DFT results

Crystal, Symmetry, Case, Method, Remark, Result
reaction of NH₂OH with Si₂H₆ in water to give SiH₃(ONH₂) and SiH₄, -, "1 mol dm⁻³ in pure water, undissociated forms, no explicit solvent", DLPNO-CCSD(T)/CBS//B3LYP-D4 plus ωB97M-V/SMD solvation, checked against only a few measurements, reaction free energy at 25 °C -70.4 kJ mol⁻¹
α-quartz SiO2, P3221, "Ga on Si's site, in its lowest form at each charge", DD-r2SCAN, the supercell may bias an open shell's anisotropy; not checked against measurements, "P_min (q = 0), lowest principal value of the elastic dipole tensor Pij (P > 0 for expansion) 0.9 eV; median of the three elastic dipole tensor eigenvalues for the defect with charge 0 (positive when the crystal tends to expand) 1.2 eV; elastic dipole tensor, max. principal value (q = 0, > 0 for expansion) 4.3 eV"
"Mo(110), with half a layer of O in threefold hollows (2×1)", -, "C atom (in CH3; bonded to 3 H, and to 2 Mo of the surface) of reacted InMe3 (split into CH3In (on Mo) and 2 × CH3 (on Mo)), coverage 0.89 per nm²", r2SCAN ΔSCF on r2SCAN+rVV10 geometries, "its lab check passed, but had no case like this; other products may be lower", C 1s core-level binding energy relative to EF (calibrated against one experimental peak) 283.46 eV
the gas-phase dissociative ionization e⁻ + SiCl2(OH) → SiCl(OH) + Cl⁺ + 2 e⁻, -, -, ωB97M-V//ωB97X-D3(BJ), not checked against measurements, "Eth (thermochemical, 0 K) 15.55 eV"
bare Ru(0001) surface, -, "ordered monolayer of the sulfonic acid C12H26O3S (R-SO3H → RSO3* + ½ H2, R = dodecyl), molecular coverage 3.97 nm⁻², 1 per periodic cell", optB88-vdW on rev-vdW-DF2 geometries, not checked against measurements, monolayer formation energy per molecule from the uncoated substrate and the vapor (negative values favorable) -3.17 eV
amorphous InGaZnO4 with 6.9 OH per nm², -, -, r2SCAN on r2SCAN+rVV10 geometries, "one small patch, and a learned potential made the glass; the surface is metastable, as it has a lower form", "electronic relative permittivity at the centre of a thin slab, normal to its plane 4.0"
Al₂O₃, -, "lattice O atom given an initial recoil energy, corundum lattice, primary knock-on atom with 4 bonds to Al, 190-atom simulation cell at 0 K, initial velocity along [-0.23 1 -0.77 0.51], 55° off the direction of a bond partner, impact parameter 0.7 Å for the O atom 2.6 Å ahead, one run at a recoil energy of 39.1 eV", PBEsol on r2SCAN geometries, not checked against measurements, max. PE over trajectory frames (perfect lattice taken as zero) 27.55 eV
clean Cu(111) surface, -, "surface Cu atom (bonded to 9 Cu, and to 2 C of the adsorbate; 0.1 Å above the adsorbate-free surface's top heavy atom) beside the adsorbed product of the step RuCp2 → Ru(C5H5)* + C5H5*, coverage 1.14 × 10¹⁴ cm⁻²", r2SCAN on r2SCAN+rVV10 geometries, the product may have lower forms, Q_Bader of Cu (ground state) 0.11 e; q_Bader(Cu) with the core hole (hole charge included) 0.61 e
beta-Si₃N₄, -, "C-C pair (C_N–C_Si), charge -3, C1 symmetry, local vibrational mode: the 2nd highest of 2 found about its light atoms, in a phonon gap", r2SCAN, further local modes may be missing; may lie within the host's longitudinal optical band, fraction of the mode's kinetic energy on the other of the two defect C atoms 0.25; kinetic energy distribution (KED) fraction for one nitrogen atom in the vicinity of the defect 0.12; fraction of the mode's kinetic energy on one of the two C atoms of the defect 0.11; mode KE fraction on one Si (1.82 Å from defect C) 0.11; fractional contribution to the kinetic energy of the mode from one nitrogen atom located 1.46 Å from the defect carbon 0.09; kinetic energy distribution (KED) fraction for one silicon atom in the vicinity of the defect 0.07
O vacancy near the interface of nitrided SiO2 on Si(001), -, "0.2 Å into the amorphous SiO2 from interface 1, total charge 0, reaction: Si-Si + H2 → Si-H + H-Si", HISS, one path at one site in one model; an end point may not be fully relaxed; the path dips below its start; not checked against measurements, initial-state energy relative to the isolated neutral site and gas-phase H₂ 0.63 eV
W(110) with 3.5 F per nm² on its terrace, -, "etch step *WF4 + *F → WF5(g) (the W is an adatom, and takes F from the terrace), 1.13 nm² cell", r2SCAN+rVV10, not checked against measurements; the reference surface isn't in its lowest form; the surface rearranged as it relaxed, reaction energy excluding product desorption 0.73 eV; reaction energy to the most stable adsorbed product state found 0.64 eV
hexagonal La₂O₃, P-3m1, interstitial Zn (Znᵢ), DD-RSH-CAM, a lower state may be missing; r2SCAN misplaces the host's 4f levels; the host's gap may be too wide; this method missed its lab check, transition level (2+/0) above Ev 4.54 eV; transition level (2+/0) below Ec 1.74 eV; acceptor ionization energy (0/1-) 5.15 eV; acceptor level (0/1-) below Ec 1.13 eV; transition level (1-/3-) above Ev 5.31 eV; transition level (1-/3-) below Ec 0.98 eV
first transition state in the aqueous cleavage of the In-O bond of [In(OH)3-OSi(OH)3]⁻ (a cluster model of a silicate of In) by HCl, -, "3 further explicit waters, etchant at 1 mol/L, its parts already together, a path on which the metal first binds the new group; at this point: In-Cl forms", ωB97M-V/SMD//B3LYP-D4, -, In-O WBO (bond to leaving group) 0.45; IAO partial charge of the central In 1.52 e; charge of the departing O atom in the intrinsic atomic orbital basis -1.05 e; Wiberg bond order (WBO) of the forming indium–chlorine bond 0.20
cubic C, Fd-3m, "As substitutional (As_C), charge 0, spin 1/2, about C3v symmetry, nucleus: C with 4 C at 1.53 to 1.55 Å, 4.38 Å from the atom with the most spin, mean of 3 alike", DD-PBE0 on HSE06 geometries, the cell is far too small for this state, isotropic HFCC for ¹³C 36.7 MHz; b(¹³C) (where A∥ = a + 2b) 0.34 MHz; net spin within the atom's Voronoi cell 0.008 electrons
TaN, P-6m2, Mo migration by the interstitial mechanism, RPBE on r2SCAN geometries, "not checked against measurements; a lower, disordered structure isn't counted; a lower path may be missing", Em in the (001) plane 2.26 eV; E_sol of Mo at the highest saddle point (μ_Mo = E_bulk) 14.89 eV
BeTe, F-43m, "slip by 1/2[110] on (001), between atomic planes 1.42 Å apart", PBEsol on r2SCAN geometries, not checked against measurements, unstable stacking fault energy γ_usf with relaxation only normal to the slip plane 2130 mJ/m²
"Pca2₁ Hf₀.₅Zr₀.₅O₂ with 6.25% Al on cation sites, compensated by vacancies on 1.56% of O sites", -, "uniform switching through the tetragonal structure, (001) film, ε_biax = -2%, one quasirandom Hf₁₅Zr₁₅Al₂O₆₃ cell", r2SCAN, the same calculation in r2SCAN+rVV10 missed its lab check; real films switch at far lower fields, "theoretical intrinsic coercivity from the steepest slope of the polarization-reversal path, forward 9.0 MV/cm; intrinsic coercive field from max. dE/dP along the path, backward switching 6.6 MV/cm"
orthorhombic CaAu₂, Imma, "r²SCAN geometry, a < b < c setting", r2SCAN with spin–orbit coupling, -, ballistic conductance per unit area across the (111) plane 0.498 ×10¹⁵ S/m²
gas-phase dissociative electron attachment e⁻ + ZnH(iPr) → ZnH + iPr⁻, -, -, PBE0-D3(BJ)//ωB97X-D3(BJ), not checked against measurements, "Eth (thermochemical, 0 K) 2.89 eV"
GaAl7N8, Cm, "Sn on Ga's site, an ordered alloy", r2SCAN, this charge state isn't settled, Bader charge on Sn for defect charge state q = +1 2.06 e; Bader charge on Sn for defect charge state q = -1 1.06 e
"Pca2₁ ZrO₂ with 18.8% Al on cation sites, compensated by vacancies on 4.69% of O sites", -, "stress-free, Zr₂₆Al₆O₆₁ SQS supercell, one configuration", r2SCAN, not checked against measurements; the polar phase is strongly distorted, mean electronic dielectric constant 4.66
CH₃CHCCCH₂ adsorbed on Ru/Si-terminated CsCl-type RuSi(110), -, -, RPBE//rev-vdW-DF2, the same calculation in rev-vdW-DF2 missed its lab check, "adsorbate binding energy (negative = attractive) -1.00 eV; E_f (vs. CH₄(g), H₂(g)) 6.79 eV"
the gas-phase dissociative electron attachment e⁻ + Mo(CO)(N2) → Mo(CO)⁻ + N2, -, -, CCSD(T)//ωB97X-D3(BJ), not checked against measurements; a ground state's spin is unsure, "Eth (thermochemical, 0 K) -0.32 eV"
the reaction Cu(CH3)* + H* → Cu* + CH4* on Al-terminated θ-CuAl2(001), -, -, r2SCAN+rVV10//rev-vdW-DF2, "the same calculation in rev-vdW-DF2 missed its lab check; the saddle is only one stage's, and another may be higher; a lower minimum lies just before the saddle; DFT didn't follow the whole path", energy barrier measured from the isolated adsorbed reactants 0.62 eV